1. Sr2RuPt3Si4 in P-4m2: DFT (PBEsol) E_form -0.9 eV atom⁻¹
2. Zn5BeS4Te2 in P3m1: HSEsol calculated minimum direct band gap 1.161 eV
3. AlGa2Ni4La in R-3m: HISS average DOS within approximately ±0.2 eV of the Fermi level 0.462 states/eV per atom
4. Cu4MnTe4 in I-42m: r2SCAN meta-GGA average DOS within approximately ±0.2 eV of the Fermi level 0.457 states/eV per atom, spin polarization P close to the Fermi level 26.19 %, polycrystalline shear modulus in the Voigt-Reuss-Hill approximation 20.95 GPa, Hill-averaged Young's modulus 55.92 GPa, elastic stiffness constant C11 72.84 GPa, elastic stiffness constant C12 47.14 GPa
5. AgPO3 in R-3, on the lattice of AgVO3: r²SCANh calculated minimum direct band gap 1.582 eV
6. In2TeSe in Fmmm, biaxially strained by -2.25% in the (010) plane, cell otherwise fixed: r2SCAN meta-GGA E(ε) − E(0) 7.209 meV atom⁻¹, avg. in-plane stress (+ = tension) -1.707 GPa
7. AgY2Mg in P4mm: r2SCAN meta-GGA average DOS within approximately ±0.2 eV of the Fermi level 1.230 states/eV per atom, mean carrier speed at the Fermi energy 2.575 10⁵ m/s, energy difference ΔE with respect to the P4/mmm phase 108.6 meV atom⁻¹
8. Lu2Ba2O5 in Ima2: HSE06 hybrid DFT calculated Eg 3.8 eV
9. Cu2NCl in P-6m2: DFT (PBEsol) volume per atom 15 Å³ per atom
10. K2NiF4-type TiSr2O4, +3% shear deformation between [110] and [001]: rigid-ion Morse (force field) E(ε) − E(0) 1.893 meV atom⁻¹, shear stress σs 1.470 GPa
11. NbLu2KO6 in P2_1/c: DFT (PBEsol) volume per atom 14 Å³ per atom
12. Pd2HfO6 in P-31m: MS2 volume per atom 11 Å³ per atom